cubic Al (space group Fm-3m), (111) cleavage through a layer of substitutional Ga on Al sites, gallium sheet concentration 3.63/nm², equivalent to 1 in every 4 primitive planar cells, neutral supercell, split at an interlayer distance of 2.30 Å by r2SCAN+rVV10 on r2SCAN geometries (remark: the same calculation in r2SCAN missed its lab check) => change in relaxed ideal work of fracture per Ga atom (energy at the new surface minus that in the bulk, negative if embrittling) -0.24 eV, relative change in relaxed work of separation with respect to the pure crystal -6.4 %
cubic Si (space group Fd-3m), (111) cleavage through a layer of substitutional Ga on Si sites, gallium sheet concentration 1.95/nm², equivalent to 1 in every 4 primitive planar cells, neutral supercell, split at an interlayer distance of 2.36 Å by r2SCAN+rVV10 on r2SCAN geometries (remark: not checked against measurements; may depend on the slab's thickness; less certain, as the guest may lift the face's reconstruction) => change in relaxed ideal work of fracture per Ga atom (energy at the new surface minus that in the bulk, negative if embrittling) -0.82 eV, relative change in relaxed work of separation with respect to the pure crystal -7.7 %, relaxed work of separation W_sep (both surfaces combined) 3.04 J/m²